First-principles data

At the r²SCAN+rVV10 level, CF3COOH adsorbed on TiN(111) terminated by a complete O layer on the sites of the next N layer (molecular adsorption, coverage 1.08 nm⁻²) (remark: an idealized termination; at best metastable, as a reacted form is lower in r2SCAN+rVV10) shows a shortest nonbonded O···Ti distance between adsorbate O and surface Ti of 3.52 angstrom, a largest change in C-F bond length on adsorption of 0.006 angstrom, a largest change in C-O bond length on adsorption of -0.004 angstrom and a largest change in O-H bond length on adsorption of 0.003 angstrom.